When Al2 Ru3 Ta1(1 1 0) in P4/mmm, No. 123 (4.3 Å slab) is calculated with r2SCAN+SOC, the workfunction is 4.70 eV. We ran hybrid DFT (HSE06) on Co1 Cu1 H6 K2(11-20) in P-3m1, No. 164 (5.6 Å slab) and found that its calculated VBM–CBM gap is 2.42 eV. When Ga1 In2 Te3(1 0 0) in I4/mmm, No. 139 (6.4 Å slab) is calculated with DFT (r2SCAN), the γ_surf is 0.33 J m-2. We ran DFT (LDA) on a (110) film of Sr2MgAu (about 8 Å thick (on the ordered crystal's own axes), with Ag for the outermost Au) (remark: doubtful) and found that its D(E) averaged from about 0.2 eV below to about 0.2 eV above E_F is 0.881 states/eV per atom. We ran DFT (LDA) on a neutral V_Ga center (next to 3 As and 1 Sb) in As3 Ga2 In5 Sb4 in Cm, No. 8 (42 atoms per supercell, pure elements as reference) (remark: doubtful: it includes the strain energy of another functional's geometry) and found that its defect formation enthalpy ΔH_f is 2.18 eV. When O6 Ru2 Sr1(10-11) in P-31m, No. 162 (10.2 Å slab) is calculated with HSEsol (remark: doubtful: it includes the strain energy of another functional's geometry), the γ_surf is 0.32 J m-2. We ran r2SCAN+rVV10 on ordered Sn0.25Ge0.75(1 0 0) in P2/m, No. 10 (slab thickness 20.5 Å, H-passivated) (remark: doubtful: a label or description may not fit the structure that was computed) and found that its workfunction is 4.37 eV. When O4 Pd1 Pt1 Rb2(0 1 0) in Amm2, No. 38 (9.7 Å slab) is calculated with hybrid DFT (HSE06), the workfunction is 3.84 eV.